SrCaMoO5 in I4/mmm by r²SCAN => energy of formation -2.61 eV per atom
VZn3O5 in P-1 by r²SCAN+U => density 5.09 g/cm³, energy above competing phases 64 meV/atom
BeMn2Si3 in Amm2 by r²SCAN => net moment 0.00 μB per atom
U2TiC2 in C2/m by r²SCAN (remark: the magnetic order is undecided) => net moment 0.01 μB per atom
ZrZnN2 in I4_1/amd by r²SCAN => shear modulus 87 GPa, Young's modulus 226 GPa
Rh3Co2Ge3 in Pbam by r²SCAN => largest atomic moment 1.25 μB, magnetisation 0.00 T, size of the spin polarisation at Fermi level 0.00 %, lead of parallel spins over the best other order -64 meV per magnetic atom
V2Ni2O7 in C2/c by r²SCAN+U => energy of formation -1.95 eV per atom
Cr5B3 in I4/mcm, (101) slab, nonmagnetic calculation by r²SCAN => surface energy 3.80 J/m²
Mn2CoZn in P4/mmm by r²SCAN => energy of formation -0.15 eV per atom
Sn2Mo3Ti in C2/m by r²SCAN => energy of formation -0.10 eV per atom
Ti2OSe2 in P4/mmm by r²SCAN+rVV10 => density 4.11 g/cm³, energy above competing phases 246 meV/atom, cohesive energy 5.37 eV/atom
Cd9Sb4As2 in C2/m by HSE06+D3 => net moment 0.00 μB per atom
La5Ru3In2 in I213 by r²SCAN => bulk modulus 64 GPa
PtSrAs2O5 in Pnma by r²SCAN => volume 16.8 Å³ per atom
KHgSn in C2/m, (010) surface by r²SCAN+rVV10 => surface energy 0.48 J/m²
ScYO3 in Pnma by a learned potential, on a structure that the potential relaxed and DFT didn't => volume by a learned potential, on a structure that it relaxed and DFT didn't 12.12 Å³ per atom, formation energy by a learned potential, on a structure that it relaxed and DFT didn't -3.973 eV per atom, energy above rivals by a learned potential, on a structure that it relaxed and DFT didn't 10 meV per atom